BaScSi (space group P4/nmm)
functional: DFT-PBEsol
density of states within about 0.2 eV of the Fermi level: 0.977 states/eV per atom
Drude plasma energy (mean over directions): 2.698 eV
Drude plasma energy (in the basal plane): 2.655 eV
Drude plasma energy (along c): 2.780 eV
resistivity times mean free path, ρλ (mean over directions): 18.26 10⁻¹⁶ Ω m²
resistivity times mean free path, ρλ (in the basal plane): 17.59 10⁻¹⁶ Ω m²

MnFe2Al3 (space group P4/mmm), at 4 GPa
functional: HLE17
density of states within about 0.2 eV of the Fermi level: 0.874 states/eV per atom
spin polarisation near the Fermi level: -60.52 %
largest spin moment on one atom: 3.277 μB